First-principles data

| Crystal | Space group | Case | Theory | Remark | net magnetization [μ_B/atom] |
|---|---|---|---|---|---|
| Al2CoCu2 | I4/mmm, tetragonal | - | DFT (r2SCAN) | - | 0.3 |
| Cu2Gd | Imma, orthorhombic | +3% biaxial strain in the (001) plane | DFT (r2SCAN) | - | 2.5 |
| Fe4V3 | I4/mmm, tetragonal | +2% biaxial strain in the (001) plane, other dimensions held | DFT (r2SCAN) | doubtful | 0.9 |
| Zn2CuMgO4 | I-42m, tetragonal | on the lattice of MgCdZn2O4 | TM | - | 0.1 |